{"formula": "stannite-type Cu2GeTe4Zn", "case": "biaxial ε_∥ = +1%, (110) plane", "xc": "r2SCAN meta-GGA", "elastic strain energy [meV/atom]": 1.637, "mean in-plane stress σ_∥ (positive = tensile) [GPa]": 0.983}
{"formula": "Fe2MnNi", "sg": "P4/mmm", "case": "biaxial ε_∥ = -1.6%, (001) plane", "xc": "MACE-MPA-0 (machine-learned potential)", "elastic strain energy [meV/atom]": 5.343, "mean in-plane stress σ_∥ (positive = tensile) [GPa]": -4.899}
{"formula": "C3H5N9", "sg": "P-1", "case": "biaxial ε_∥ = -3%, (001) plane", "xc": "rVV10", "elastic strain energy [meV/atom]": 3.169, "mean in-plane stress σ_∥ (positive = tensile) [GPa]": -1.877}
{"formula": "Mg6Te5Se", "sg": "C2/m", "case": "+3.6% shear strain between [001] and [010]", "xc": "SevenNet-l3i5 (machine-learned potential)", "elastic strain energy [meV/atom]": 2.801, "τ_shear [GPa]": 0.970}
{"formula": "B2Bi5Ga2In", "sg": "R3m", "case": "biaxial ε_∥ = +3.6%, (0001) plane", "xc": "DFT (PBEsol)", "remark": "doubtful", "elastic strain energy [meV/atom]": 18.58}
{"formula": "O11Sc2Si4", "sg": "P-1", "case": "+1.6% axial strain in the [100] direction", "xc": "r2SCAN+D3(BJ)", "elastic strain energy [meV/atom]": 1.429, "uniaxial stress (+ tensile, − compressive) [GPa]": 2.178}
{"formula": "NiAgCu6", "sg": "Pmm2", "case": "+1% biaxial strain in the (010) plane", "xc": "EAM (force field)", "elastic strain energy [meV/atom]": 1.658, "mean in-plane stress σ_∥ (positive = tensile) [GPa]": 1.970}
{"formula": "β-quartz-type aluminium orthophosphate", "case": "biaxial ε_∥ = +1%, (0001) plane", "xc": "SevenNet-0 (machine-learned potential)", "elastic strain energy [meV/atom]": 0.972, "mean in-plane stress σ_∥ (positive = tensile) [GPa]": 1.071}
{"formula": "CuRh8", "sg": "I4/mmm", "case": "[001], [100] shear strain component = +3%", "xc": "SevenNet-l3i5 (machine-learned potential)", "elastic strain energy [meV/atom]": 5.580, "τ_shear [GPa]": 4.249}
{"formula": "AlNbO4 (aluminum orthoniobate)", "sg": "P21212", "case": "ε_biax = +1% in the (100) plane, all other strains zero", "xc": "SevenNet-l3i5 (machine-learned potential)", "elastic strain energy [meV/atom]": 2.937, "mean in-plane stress σ_∥ (positive = tensile) [GPa]": 4.380}
{"formula": "Hg2S6SnZn3", "sg": "P1", "case": "-1.2% axial strain in the [100] direction", "xc": "PET-OMAD-S (machine-learned potential)", "elastic strain energy [meV/atom]": 0.484, "uniaxial stress (+ tensile, − compressive) [GPa]": -0.531}
{"formula": "BaSi2 (barium silicide)", "sg": "P4332", "case": "biaxial ε_∥ = +2.4%, (001) plane", "xc": "r2SCAN meta-GGA", "elastic strain energy [meV/atom]": 8.763, "mean in-plane stress σ_∥ (positive = tensile) [GPa]": 2.290}
{"formula": "Co5Ge3", "sg": "Cmmm", "case": "ε_biax = +2.4% in the (010) plane, all other strains zero", "xc": "PET-OMat-S (machine-learned potential)", "elastic strain energy [meV/atom]": 16.88, "mean in-plane stress σ_∥ (positive = tensile) [GPa]": 9.050}
{"formula": "Ta5Ti2", "sg": "I4/mmm", "case": "biaxial ε_∥ = -2.4%, (100) plane", "xc": "EAM (force field)", "elastic strain energy [meV/atom]": 10.45, "mean in-plane stress σ_∥ (positive = tensile) [GPa]": -3.806}
{"formula": "Ge2Ta2W", "sg": "P4/mbm", "case": "biaxial ε_∥ = -1.5%, (001) plane", "xc": "PET-OMAD-S (machine-learned potential)", "elastic strain energy [meV/atom]": 6.429, "mean in-plane stress σ_∥ (positive = tensile) [GPa]": -4.247}
{"formula": "keatite (silicon(IV) oxide)", "sg": "P43212", "case": "uniaxial [110] strain of -4.5%, laterally clamped", "xc": "Vashishta (force field)", "elastic strain energy [meV/atom]": 5.781, "uniaxial stress (+ tensile, − compressive) [GPa]": -3.034}
{"formula": "SnS2 (stannic sulfide)", "sg": "Fd-3m", "case": "[001], [110] shear strain component = +2.4%", "xc": "MACE-MPA-0 (machine-learned potential)", "elastic strain energy [meV/atom]": 1.453, "τ_shear [GPa]": 0.814}
{"formula": "wurtzite indium mononitride", "sg": "P63mc", "case": "[1-100], [11-20] shear strain component = +1.12%", "xc": "r2SCAN+D4", "elastic strain energy [meV/atom]": 0.341, "τ_shear [GPa]": 0.631}
{"formula": "Nb", "sg": "Im-3m", "case": "-3% uniaxial strain along [001]", "xc": "ADP (force field)", "elastic strain energy [meV/atom]": 7.746, "uniaxial stress (+ tensile, − compressive) [GPa]": -4.379}
{"formula": "AsIn6P3Sb2", "sg": "P3m1", "case": "uniaxial [0001] strain of +2%, laterally clamped", "xc": "r2SCAN meta-GGA", "elastic strain energy [meV/atom]": 3.849, "uniaxial stress (+ tensile, − compressive) [GPa]": 2.085}
{"formula": "VCrPt6", "sg": "P4/mmm", "case": "+1.5% biaxial strain in the (001) plane, other dimensions held", "xc": "MACE-MPA-0 (machine-learned potential)", "elastic strain energy [meV/atom]": 11.12, "mean in-plane stress σ_∥ (positive = tensile) [GPa]": 7.520}
{"formula": "ordered Mg0.2Cd0.4Zn0.4O", "sg": "I-4m2", "case": "biaxial ε_∥ = +1.6%, (001) plane", "xc": "DFT-LDA", "elastic strain energy [meV/atom]": 1.331, "mean in-plane stress σ_∥ (positive = tensile) [GPa]": 1.106}
{"formula": "Ga4SbAs3", "sg": "Cm", "case": "+1.5% uniaxial strain along [001]", "xc": "DFT (PBEsol)", "elastic strain energy [meV/atom]": 1.713, "uniaxial stress (+ tensile, − compressive) [GPa]": 1.522}
{"formula": "Mg3Te4Y", "sg": "Cmmm", "case": "biaxial ε_∥ = +3%, (001) plane", "xc": "PET-MAD-S 1.6 (machine-learned potential)", "elastic strain energy [meV/atom]": 13.60, "mean in-plane stress σ_∥ (positive = tensile) [GPa]": 2.513}
{"formula": "Fe2CoMn3", "sg": "P2/m", "case": "-1.5% biaxial strain in the (010) plane, other dimensions held", "xc": "CHGNet 0.3.0 (machine-learned potential)", "elastic strain energy [meV/atom]": 6.465, "mean in-plane stress σ_∥ (positive = tensile) [GPa]": -6.870}
{"formula": "Mg2Ti5", "sg": "C2/m", "case": "+1.5% axial strain in the [010] direction", "xc": "EAM (force field)", "elastic strain energy [meV/atom]": 0.542, "uniaxial stress (+ tensile, − compressive) [GPa]": 0.628}
{"formula": "F8TlV", "sg": "Amm2", "case": "uniaxial [001] strain of +2%, laterally clamped", "xc": "DFT (PBEsol)", "elastic strain energy [meV/atom]": 0.447, "uniaxial stress (+ tensile, − compressive) [GPa]": 1.419}
{"formula": "CoGe3Pd2Ti3", "sg": "Amm2", "case": "biaxial ε_∥ = +1%, (001) plane", "xc": "PET-OMat-S (machine-learned potential)", "elastic strain energy [meV/atom]": 2.107, "mean in-plane stress σ_∥ (positive = tensile) [GPa]": 2.235}
{"formula": "C3Si", "sg": "Pmma", "case": "biaxial ε_∥ = +1.5%, (001) plane", "xc": "SevenNet-l3i5 (machine-learned potential)", "remark": "doubtful: it relaxed to a cell whose proportions differ from the given one's by over 8%", "elastic strain energy [meV/atom]": 2.830, "mean in-plane stress σ_∥ (positive = tensile) [GPa]": 3.776}
{"formula": "PdSiTe", "sg": "Pca21", "case": "ε_biax = +3% in the (100) plane, all other strains zero", "xc": "DFT (PBEsol)", "elastic strain energy [meV/atom]": 26.26, "mean in-plane stress σ_∥ (positive = tensile) [GPa]": 6.531}
{"formula": "Bi6Ce2LaSn3", "sg": "C2/m", "case": "+1% axial strain in the [010] direction", "xc": "MACE-MPA-0 (machine-learned potential)", "elastic strain energy [meV/atom]": 0.155, "uniaxial stress (+ tensile, − compressive) [GPa]": 0.162}
{"formula": "Ag6SnSO8", "sg": "I41/amd", "case": "-1% biaxial strain in the (110) plane", "xc": "DFT (PBEsol)", "elastic strain energy [meV/atom]": 0.927, "mean in-plane stress σ_∥ (positive = tensile) [GPa]": -0.898}